With r²SCAN+rVV10, we obtain for FE ZrO2(111) (Pca2_1) between Si-terminated NiSi2(111) plates with no voltage across them (6 cation planes thick, fluorite-type NiSi2 strained to fit the film, abrupt single-domain model, polarization counted from cubic fluorite, at the interface that the polarization points toward) (remark: not checked against measurements; the electrode is strained by up to 5.6%) a density of atomic contacts across the interface between film-side Zr and electrode-side Ni of 6.6 per nm², a length of the shortest contact between zirconium in the film and nickel in the electrode of 3.14 Å and a ⟨d⟩ of Zr(film)–Ni(electrode) contacts of 3.28 Å.